harmonic transition-state theory on RPBE//rev-vdW-DF2 run on decomposition of adsorbed SiCl2I to adsorbed SiCl2 and adsorbed I on the silicon-terminated (10-11) face of hexagonal MoSi2 (remark: the surface itself rearranges) finished: lg(k_fwd/s⁻¹) at 200 °C = 11.8, lg(k_fwd/s⁻¹) at 300 °C = 12.0, lg(k_fwd/s⁻¹) at 400 °C = 12.1, log10 of the backward rate constant in site⁻¹ s⁻¹ at 300 °C and unit coverages = 5.2
rev-vdW-DF2 run on Ta_3 on bare Ge(100)-p(2×2) featuring buckled surface dimers, no passivation, most stable structure found, including reactions with the surface (remark: the same calculation in r2SCAN+rVV10 missed its lab check; may include a change of the surface itself; an atom lies within the surface; it reacts with the surface, and a lower structure may well be missing) finished: E_b/n relative to isolated adatoms (positive = attractive) = 0.81 eV, energy per atom relative to the bulk metal = 0.82 eV, per-atom atomization energy of the supported cluster, to free atoms and the bare surface = 7.43 eV
PBEsol on rescaled r2SCAN geometries run on molybdenum monophosphide (MoP) (space group P-6m2), substrate-free layer, 0.48 nm thick, parallel to the (0001) plane, 3 atomic planes, top and bottom surfaces terminated by phosphorus (remark: a lower magnetic state may have been missed) finished: density of states at the Fermi level = 1.28 states/(eV atom)
transition-state theory on RPBE with PBEsol's prefactor run on lone tungsten adatom on a pseudomorphic Ti monolayer film on Ta(110) (remark: not checked against measurements; the added element's arrangement is assumed) finished: single-path hopping rate in the most favourable direction at 25 °C = 120000 s⁻¹, single-path hopping rate in the most favourable direction at 100 °C = 4e+06 s⁻¹, single-path hopping rate in the most favourable direction at 250 °C = 2.1e+08 s⁻¹, single-path hopping rate in the most favourable direction at 400 °C = 1.8e+09 s⁻¹
rev-vdW-DF2 run on the reaction Rh(MeCp)(chd)* → Rh(cyclo[C(CH2)CHCHCHCH])(chd)* + H* on Rh(211), chd: 1,3-cyclohexadiene (remark: this method puts whole depositions too far uphill; a bond is so stretched that an adsorbate may be little more than its pieces) finished: energy of reaction with all species adsorbed separately = -1.61 eV
DFT (r2SCAN) run on GaN (space group P63mc), In on Ga's site at the I1 stacking fault on (0001), charge 0 finished: Bader charge of In at the site nearest the fault plane = 1.58 e, distance between indium and its closest atom, for In on the site nearest the fault plane = 2.106 Å, QTAIM charge of In at a site remote from the fault = 1.58 e, distance between In and its closest neighboring atom, far from the fault = 2.106 Å, relaxation volume at a bulk-like site far from the fault plane = 7.5 Å3
LAK on r2SCAN geometries run on 4H-SiC (space group P6₃mc) in which Sb replaces 2.08% of the Si atoms (1.0×10²¹ cm⁻³), neutral dopants periodically arranged on hexagonal sites (4 C neighbors, symmetry 3m), undoped lattice constants from r2SCAN, SOC omitted (remark: not checked against measurements; another form is close in energy, and other methods may prefer it) finished: rigid-band E_F − E_CBM of the pure host at equal electron concentration = 0.324 eV, rigid-band density of states at the Fermi level of the undoped host at the same electron concentration = 6.7e+21 per eV per cm³
LAK on r2SCAN geometries run on amorphous mixed oxide of indium, gallium and zinc in the atomic proportions 5:1:3, In atom (bonded to 6 O; 3.71 Å from the defect) at an O vacancy holding one H (charge +1; as H on metal; the missing O was bonded to 3 In and 1 Zn; nearest metals In at 2.0 Å, In at 2.2 Å, Zn at 2.2 Å, In at 2.7 Å and In at 3.5 Å) (remark: such values missed their lab check, which had only other elements; a learned potential made the glass) finished: nuclear quadrupole interaction constant C_Q(¹¹⁵In) = 148 MHz